r2SCAN meta-GGA gives the cesium potassium selenide CsKSe (P4_2/mmc) a ΔHf of -1.24 eV atom⁻¹.